{"compound": "Hf5S6Te4", "space_group": "P3m1", "system": "+1.5% biaxial strain in the (0001) plane", "method": "r²SCAN+D3(BJ)", "strain energy Es [meV atom⁻¹]": 4.023, "average in-plane normal stress (+ tensile, − compressive) [GPa]": 1.851}
{"compound": "CdFe2O4 (cadmium ferrite)", "space_group": "Imma, #74", "system": "in the MgFe2O4 lattice", "method": "GGA-PBEsol", "calculated electronic band gap [eV]": 0.00, "experiment": "CdFe2O4 (Fd-3m): band gap 2.3 eV (n-type electrode)"}
{"compound": "Zr3Ga2", "space_group": "P4/mbm, #127", "method": "MACE-MPA-0 (machine-learned potential)", "ΔHf [eV/atom]": -0.55}
{"compound": "VTeS", "space_group": "P2/m, #10", "system": "AFM, alternating (001) planes", "method": "rVV10", "mean density of states in a window of roughly ±0.4 eV centred on EF [states/eV per atom]": 0.690, "largest local spin magnetic moment μ_spin [μB]": 1.063, "energy relative to the ferromagnetically initialized configuration [meV per V atom]": 0.15}
{"compound": "Nb8Ni3Pt", "space_group": "C2/m, #12", "method": "HSE", "mean density of states in a window of roughly ±0.4 eV centred on EF [states/eV per atom]": 0.626}
{"compound": "MgPb3Sn2Te6", "space_group": "P3m1, #156", "method": "PET-OMat-S (machine-learned potential)", "Voigt–Reuss–Hill shear modulus [GPa]": 18.49, "modulus of elasticity (Hill average) [GPa]": 47.92, "elastic tensor component C11 [GPa]": 59.92, "elastic tensor component C12 [GPa]": 24.09, "elastic tensor component C13 [GPa]": 31.96, "elastic tensor component C33 [GPa]": 55.60}
{"compound": "CdCu7O8", "space_group": "P3m1, #156", "method": "DFT-LDA", "mean density of states in a window of roughly ±0.4 eV centred on EF [states/eV per atom]": 1.043}
{"compound": "PbVF6", "space_group": "R-3m, #166", "method": "GGA-PBEsol", "calculated electronic band gap [eV]": 0.00}